| Crystal | Space group | Method | E_form [eV per atom] | expt. |
|---|---|---|---|---|
| strontium molybdate(IV) (SrMoO3) | C2/m | r2SCAN+U | -2.63 | SrMoO3 (Pm-3m): formation enthalpy -1280 kJ/mol |
| rhodium vanadium sulfide RhV4S8 | P-1 | r2SCAN meta-GGA | -1.06 | - |